We ran MACE-MPA-0 (machine-learned potential) on NiAs-type MnTe (uniaxial strain ∥ [1-100]: -1%) and found that its E_strain is 0.336 meV/atom and its tension-positive uniaxial stress is -0.456 GPa. We ran PET-OMAD-S+D3(BJ) (machine-learned potential) on SnPtS4 in #164 (ε_biax = +2.25% in the (0001) plane, all other strains zero) (remark: doubtful: it relaxed to a cell whose proportions differ from the given one's by over 8%) and found that its E_strain is 13.00 meV/atom and its mean in-plane stress σ_∥ (positive = tensile) is 4.817 GPa. We ran PBEsol on β-InGaO3 (+1.5% isotropic strain within the (010) plane) and found that its E_strain is 4.014 meV/atom and its mean in-plane stress σ_∥ (positive = tensile) is 3.728 GPa. When SnSi5 in C2/m (-3% biaxial strain in the (100) plane) is calculated with PET-MAD-S 1.6 (machine-learned potential), the E_strain is 20.81 meV/atom and the mean in-plane stress σ_∥ (positive = tensile) is -5.046 GPa. When WN in #186 (-3.6% isotropic strain within the (0001) plane) is calculated with PET-MAD-S 1.6 (machine-learned potential), the E_strain is 20.16 meV/atom and the mean in-plane stress σ_∥ (positive = tensile) is -9.199 GPa. When PbTiO3 in #99 (+3.6% isotropic strain within the (001) plane) is calculated with r²SCAN, the E_strain is 15.42 meV/atom and the mean in-plane stress σ_∥ (positive = tensile) is 6.426 GPa. We ran PBEsol on a free-standing 2D crystal of In6TeS5 (uniaxial strain ε_xx = -1.5%, x ∥ shortest lattice vector) and found that its E_strain is 1.572 meV/atom and its uniaxial stress (tension positive) is -0.823 N/m. We ran PBE on a sheet of HfTiS4 (+3% biaxial strain in its plane) (remark: doubtful) and found that its E_strain is 16.88 meV/atom. When Ba2FeTaO6 in #123 (uniaxial strain ∥ [110]: -3%) is calculated with CHGNet 0.3.0 (machine-learned potential) (remark: not the ground state), the E_strain is 7.214 meV/atom and the tension-positive uniaxial stress is -5.672 GPa. We ran r²SCAN on Pb2CdSeTe2 in I4mm (+1% biaxial strain in the (001) plane) and found that its E_strain is 1.817 meV/atom and its mean in-plane stress σ_∥ (positive = tensile) is 1.016 GPa. We ran MACE-MPA-0 (machine-learned potential) on Y3Si6N11 in #100 (-0.5% isotropic strain within the (001) plane) and found that its E_strain is 0.684 meV/atom and its mean in-plane stress σ_∥ (positive = tensile) is -1.827 GPa. When BaH2 in #62 (uniaxial strain ∥ [100]: -2.4%) is calculated with CHGNet 0.3.0+D3(BJ) (machine-learned potential), the E_strain is 0.727 meV/atom and the tension-positive uniaxial stress is -0.486 GPa. We ran PBEsol on a free-standing 2D crystal of MoS2 (in-plane ε_xx = ε_yy = +0.5%) and found that its E_strain is 0.598 meV/atom and its average in-plane stress (tensile positive) is 0.851 N/m. When YSc2N3 in #139 (ε_biax = +2.4% in the (001) plane, all other strains zero) is calculated with LAK, the E_strain is 18.69 meV/atom and the mean in-plane stress σ_∥ (positive = tensile) is 9.316 GPa. We ran PBE on KMgBi in P4/nmm (+2.25% shear strain between [100] and [001]) and found that its E_strain is 0.532 meV/atom and its τ is 0.221 GPa. When ordered In0.5Ga0.5P0.5As0.5 in #156 (-2.4% isotropic strain within the (0001) plane) is calculated with GFN1-xTB (tight binding), the E_strain is 11.18 meV/atom and the mean in-plane stress σ_∥ (positive = tensile) is -3.166 GPa. We ran PET-MAD-S 1.6 (machine-learned potential) on PtPdSi2 in #31 (uniaxial strain ∥ [100]: -2%) and found that its E_strain is 2.208 meV/atom and its tension-positive uniaxial stress is -2.362 GPa. We ran PET-OMAD-S (machine-learned potential) on a free-standing 2D crystal of WRe2S3Se3 (in-plane ε_xx = ε_yy = +2%) and found that its E_strain is 11.45 meV/atom and its average in-plane stress (tensile positive) is 2.984 N/m. We ran PET-OMat-S (machine-learned potential) on La2ScAlO6 in #148 (uniaxial ε_[1-100] = +1%, ε_⊥ = 0) and found that its E_strain is 1.069 meV/atom and its tension-positive uniaxial stress is 2.974 GPa. We ran PBE on ordered In0.5Ga0.5AlO3 in #8 (-1.5% isotropic strain within the (100) plane) and found that its E_strain is 4.273 meV/atom and its mean in-plane stress σ_∥ (positive = tensile) is -3.977 GPa. When ordered Mg0.5Zn0.5O in #31 (uniaxial strain ∥ [001]: -0.8%) is calculated with PBE, the E_strain is 0.284 meV/atom and the tension-positive uniaxial stress is -0.925 GPa. When K2Si4O9 in P-1 (-1.6% uniaxial strain along [100]) is calculated with PBEsol, the E_strain is 0.962 meV/atom and the tension-positive uniaxial stress is -0.930 GPa. We ran PET-MAD-S 1.6 (machine-learned potential) on rock-salt BaS in Fm-3m (-2% uniaxial strain along [001]) and found that its E_strain is 4.202 meV/atom and its tension-positive uniaxial stress is -2.122 GPa. When Ca2CuFeO4 in P4/mmm (+2.4% biaxial strain in the (001) plane) is calculated with rigid-ion Morse (force field) (remark: doubtful: it relaxed to a cell whose proportions differ from the given one's by over 8%), the E_strain is 19.37 meV/atom and the mean in-plane stress σ_∥ (positive = tensile) is 10.87 GPa. We ran PET-MAD-S 1.6 (machine-learned potential) on Ti4PdPt3Sn4 in #215 (strained +6.75% in shear between [110] and [001]) and found that its E_strain is 17.56 meV/atom and its τ is 4.206 GPa. We ran MACE-MPA-0 (machine-learned potential) on Nb2TiVSe8 in #12 (+1.5% isotropic strain within the (001) plane) and found that its E_strain is 3.230 meV/atom and its mean in-plane stress σ_∥ (positive = tensile) is 1.518 GPa. We ran MACE-MPA-0 (machine-learned potential) on a free-standing 2D crystal of ordered Zr0.5Ti0.5SnS4 (in-plane ε_xx = ε_yy = +3%) and found that its E_strain is 17.46 meV/atom and its average in-plane stress (tensile positive) is 2.204 N/m. When marshite (CuI) (-2% isotropic strain within the (111) plane) is calculated with PET-MAD-S 1.6 (machine-learned potential), the E_strain is 5.856 meV/atom and the mean in-plane stress σ_∥ (positive = tensile) is -1.703 GPa. We ran PET-MAD-S 1.6 (machine-learned potential) on Ta5NbC6 in #47 (-0.75% isotropic strain within the (001) plane) and found that its E_strain is 1.776 meV/atom and its mean in-plane stress σ_∥ (positive = tensile) is -3.489 GPa. We ran PET-OMAD-S (machine-learned potential) on cubic Ba2BiTaO6 (-0.8% isotropic strain within the (001) plane) and found that its E_strain is 1.926 meV/atom and its mean in-plane stress σ_∥ (positive = tensile) is -2.486 GPa. When ordered W0.75Mo0.25O3 in #123 (-1% isotropic strain within the (110) plane) is calculated with PET-OMat-S (machine-learned potential), the E_strain is 3.676 meV/atom and the mean in-plane stress σ_∥ (positive = tensile) is -4.206 GPa. When Li2ZnOSe in #123 (uniaxial strain ∥ [100]: -1.2%) is calculated with PBE, the E_strain is 0.666 meV/atom and the tension-positive uniaxial stress is -1.251 GPa.